Computed values

compound, space group, system, functional, remark, result
monoclinic HfO2, P21/c, "In on Hf's site next to Zr on Hf's site, charge 0, spin 1/2, about C1 symmetry, nucleus: O with 2 Hf at 2.03 to 2.08 Å and 1 In at 2.09 Å, 2.72 Å from the atom with the most spin", HSE, -, ¹⁷O principal hyperfine coupling constant (smallest in magnitude) -1.16 MHz; ¹⁷O HFC principal value A_ii (second largest in magnitude) -1.17 MHz; ¹⁷O HFC principal value A_ii (greatest in magnitude) -17.3 MHz; core-polarisation term of the isotropic ¹⁷O HFCC 4.39 MHz
amorphous SiO2 with 4.1 OH per nm², -, "band of the Si-O stretch of OH bonded to Si (mixed with the bend of OH bonded to Si; the higher in wavenumber of 2 such; one mode per cell) at the reacting site before the step O-H* + O-Ru(C5H5)* → (O)2Ru* + CpH (earlier: RuCp2 binds at O-H and loses Cp as CpH), 1.5 nm² cell", rev-vdW-DF2, "such values missed their lab check in r2SCAN+rVV10; one small patch, and a learned potential made the glass", wave number (harmonic) 1039 cm-1
monoclinic ZrO₂, P2₁/c, "Si–C complex (Si_Zr–C_O), charge +3, spin 1/2, on the O site with 3 Zr at a mean 2.09 Å, about C1 symmetry, nucleus: Zr with 7 O at 2.05 to 2.46 Å, 3.21 Å from the atom with the most spin", DD-PBE0 on HSE06 geometries, the isotropic part lacks core polarization, ⁹¹Zr anisotropic hyperfine coupling constant b (A∥ = a + 2b) -2.82 MHz
amorphous In-Ga-Zn-O (In:Ga:Zn = 2:1:3), -, "O atom (neighbours Zn at 1.95 Å (which has 4 O), In at 2.12 Å (6 O), In at 2.22 Å (6 O), Zn at 2.26 Å (6 O)), defect-free, quenched sample 3, 1 eV broadening, energy scale calibrated to ZnO's measured peak", r2SCAN with a full core hole, such values missed their lab check; a learned potential made the glass, "X-ray absorption onset E_onset at the O K edge (0.25 Mb criterion) 531.68 eV; normalized first moment of the O K-edge XAS spectrum over 528–548 eV 538.31 eV; O K-edge XAS peak position (1st of 3 peaks) 533.4 eV; E_peak (O K-edge XAS, 2nd of 3 peaks) 536.9 eV; O K-edge photoabsorption peak location (no. 3 of 3) 546.4 eV"